DFT results

With DFT-r2SCAN, we obtain for vacancy-ordered double perovskite cesium titanium iodide a heat of formation of -1.33 eV per atom.